Computed values

amorphous In-Ga oxide (In:Ga = 2:1), O atom (bonded to 2 In and 2 Ga; 3.43 Å from the defect) at an O vacancy (charge +2; the missing O was bonded to 2 In and 1 Ga; nearest metals In at 2.2 Å, In at 2.2 Å, Ga at 2.9 Å, In at 3.1 Å and Ga at 3.2 Å) by r2SCAN (remark: not checked against measurements; a learned potential made the glass; without the cell's charged background, about 0.2 eV higher per unit of positive charge; with the core hole its sign may differ) -> initial-state O 1s binding energy relative to the average for oxygen in the defect-free film 0.08 eV, initial-state chemical shift of the O 1s XPS binding energy from the same atom's defect-free value 0.03 eV